Formula, Symmetry, Method, Result
RbGdCdSe3, Cmcm, r2SCAN+rVV10, volume per atom 29.8 Å^3/atom
NaGe6As6, C2/m, r2SCAN meta-GGA, EFG tensor eigenvalue Vzz for Na -0.20 ×10²¹ V/m²; EFG asymmetry (Na) 0.86; magnitude of CQ(Na) 0.508 MHz; maximum sodium nuclear quadrupole resonance (NQR) frequency 0.284 MHz
Ca2Au9Zn2Sn, C222, r2SCAN meta-GGA, volume per atom 19.3 Å^3/atom
TlAgCeCl6, P-31c, r2SCAN+rVV10, mean Bader atomic volume of thallium 31.7 Å3; mean Bader atomic volume of silver 19.0 Å3; mean Bader atomic volume of cerium 17.8 Å3; mean Bader atomic volume of chlorine 33.3 Å3
C6H18SSi2, C2/c, r2SCAN+rVV10, stiffness matrix element C44 3.1 GPa; stiffness matrix element C55 1.6 GPa; stiffness matrix element C66 5.6 GPa; stiffness matrix element C15 2.3 GPa; stiffness matrix element C25 -0.2 GPa; stiffness matrix element C35 -1.3 GPa
Na2BaGeTe4, I-42m, HSE06 hybrid DFT, calculated smallest direct gap 0.72 eV; calculated band gap with SOC 0.75 eV; calculated direct band gap with SOC 0.75 eV
Sc4InAl3, Pmma, r2SCAN meta-GGA, product of resistivity and electron mean free path along the least favourable axis 30.7 ×10⁻¹⁶ Ω m²
Rb2LaPuO6, Fm-3m, r2SCAN+U, E_f -2.68 eV/atom
YScRuPt, F-43m, r2SCAN meta-GGA, imaginary part of the dielectric constant due to interband transitions at 3 eV 10; imaginary part of the dielectric constant due to interband transitions at 5 eV 8.6
La3Ru3Ga, Cmcm, r2SCAN meta-GGA, product of resistivity and electron mean free path along the least favourable axis 33.7 ×10⁻¹⁶ Ω m²
Y2TaPt3Si4, P-4m2, r2SCAN meta-GGA, real part ε1 of the complex permittivity for 633 nm light 0.62; imaginary relative permittivity (2nk) at 633 nm 22
La4As2S9, Pbcn, r2SCAN+rVV10, effective mass of electrons 2.70 mₑ